## clean W(110) surface, C6H6 adsorbed, A = 1.13 nm² per cell
r2SCAN+rVV10 results
shift in the slab cell's dipole moment caused by adsorption (positive end towards vacuum counted as positive): 0.52 e Å
work function change upon adsorption: -0.84 eV
zero-point energy correction to the adsorption energy: -0.11 eV
harmonic-limit adsorption entropy at 250 °C, 1 bar: -175 J/(mol K)

## pseudomorphic Co on clean Ti-terminated TiN(111), 1 ML film
r2SCAN+rVV10 results
remark: the slab's magnetism may be an artefact
work function (WF): 3.95 eV
shortest distance between the first layer and substrate Ti atoms: 2.51 angstrom
mean Bader charge per first-layer atom: -0.61 e
unsigned Hirshfeld spin moment per atom in the outermost layer: 1.75 μ_B
top-layer ε_d relative to E_F: -1.50 eV